Computed values

α-Fe2O3 (R-3c) (wavelength: 193) was studied in HSE06 with independent particles, at long wavelengths, where its HSE06 independent-particle refractive index in the long-wavelength limit equals 2.28 and its long-wavelength birefringence in the independent-particle approximation with HSE06 bands equals 0.112. Measurements on it find a refractive index of 3.01 (at 589 nm, 298 K) and a size of the birefringence of 0.28 (haematite, at 589 nm).
tetragonal CuGa₄As₃Se₂ (I4̄m2) (wavelength: 248) was studied in HSE06 with independent particles, at long wavelengths, where its HSE06 independent-particle refractive index in the long-wavelength limit equals 2.95 and its long-wavelength birefringence in the independent-particle approximation with HSE06 bands equals 0.023.